[r²SCAN] Mg6Ga2N [Fm-3m], (100) surface, ending in Mg2Ga2 over Mg4N: work function φ = 3.89 eV
[r²SCAN with HSE06 band edges] GaMg2N4Sb [Pmn2_1, orthorhombic], Vac_{Ga} (remark: further charges may be stable): full width at half maximum of the emission band at room temperature for hole capture at charge -1 = 0.42 eV
[r²SCAN] Pd0.5Ni0.5Ge [Pnma, orthorhombic], random alloy: E_f = -0.31 eV/atom
[r²SCAN] C40 TiSi2 [P6222], (10-11) surface, ending in 2 Si over Si: work function φ = 4.94 eV; vs measured: TiSi2 (Fddd): work function = 3.95 eV
[r²SCAN] Mo8P5 [Pm, monoclinic], (10-1) slab, half a plane of P termination above Mo: work function φ = 4.44 eV
[HSE] spinel zinc rhodate, Gd_{Zn} (remark: further charges may be stable; 4f levels left out): (+1/0) donor level above the valence band = 2.76 eV, (+1/0) donor level below the conduction band = 0.15 eV
[r²SCAN] Ba4GaO [P2_1/m, monoclinic], (010) slab, Ba termination above Ba2GaO: Ba surface-atom displacement along the outward normal, referenced to the slab center = -0.23 Å
[r²SCAN] Ag5LaLi4 [P4/mmm, tetragonal], Vac_{La}^0, La-rich (remark: Another defect let the crystal relax to a form that is 5 meV per atom lower, so the crystal may be unstable, though in a metal so small a gain may come from the sampling of k-points): formation energy without structural relaxation = 1.40 eV